First-principles data

## La<sub>2</sub>O<sub>3</sub>(0001) (hexagonal, hydroxylated, 10.0 OH/nm²), reaction C6H6N* + H* → aniline at a full inhibitor layer of aniline (bound by aniline + OH* → C6H6N* + H2O; 3.3 per nm²), 1.20 nm² cell
transition-state theory on r2SCAN+rVV10 results
remark: this method missed its lab check on layers' densities and losses; other bonds change too; the loss may only thin the layer; the slab has a lower form; the surface has many forms, and lower ones may exist
log10(r<sub>net</sub> / s⁻¹) per site at 150 °C, competing reactions neglected: 1.8
log10(r<sub>net</sub> / s⁻¹) per site at 250 °C, competing reactions neglected: 5.0
log10(r<sub>net</sub> / s⁻¹) per site at 350 °C, competing reactions neglected: 7.0
log10(r<sub>net</sub> / s⁻¹) per site at 450 °C, competing reactions neglected: 8.3

## clean W(110) surface, reaction Hf(MeCp)2Me(OMe) → Hf(MeCp)2(OMe)* + Me* (Hf(MeCp)2Me(OMe) = methoxo(methyl)bis(methylcyclopentadienyl)hafnium) at a full inhibitor layer of aniline (bound by aniline → C6H6N* + ½ H2; 2.7 per nm²), less one molecule per cell,, 1.48 nm² cell, gas at 10 Pa
transition-state theory on rev-vdW-DF2//r2SCAN+rVV10 results
remark: not checked against measurements; a lower path may exist; a product has no bond to the surface, and might desorb; an unconfirmed saddle; with estimated vibrations
log10(k_−1/s⁻¹) for the reverse step at 250 °C: 7.0

## clean Cu(111) surface, (cyclopentadienyl)tris(dimethylamido)hafnium adsorbed on a full inhibitor layer of butanoic acid (bound by nPrCOOH → C4H7O2* + ½ H2; 6.1 per nm²), 1.48 nm² cell
r2SCAN+rVV10 results
remark: not checked against measurements
molecular adsorption energy (negative if bound): -0.55 eV

## amorphous HfO2 with 6.7 F per nm², HfCl4 adsorbed on a full inhibitor layer of aniline (bound by aniline → aniline*; 3.3 per nm²), 1.19 nm² cell, gas at 10 Pa
transition-state theory on optB88-vdW//r2SCAN+rVV10 results
remark: not checked against measurements; one patch of a glass that a learned potential made; the slab has a lower form; with estimated vibrations
log10(equilibrium coverage) of the molecularly adsorbed species at 250 °C, as a fraction of sites and with reactions neglected: -6.8